First-principles data

* SnPtSe4 in C2/m: PBE+D3(BJ) average volume per atom 22.9 Å^3/atom
* BaZrO2 in R3m: MACE-MPA-0 (machine-learned potential) average volume per atom 19.9 Å^3/atom
* InAlO3 in C2/m: PBEsol average volume per atom 11.8 Å^3/atom
* SrCaTi2O6 in Fm-3m: SevenNet-0+D3(BJ) (machine-learned potential) average volume per atom 11.8 Å^3/atom
* NaKHCl in I-4m2: RPBE average volume per atom 26.4 Å^3/atom
* rock-salt magnesium selenide: PBEsol average volume per atom 20.2 Å^3/atom
* In6Ga2BAl3Sb12 in P1: PBEsol average volume per atom 30.6 Å^3/atom
* V2AlB2 in Cmmm: PBEsol average volume per atom 10.1 Å^3/atom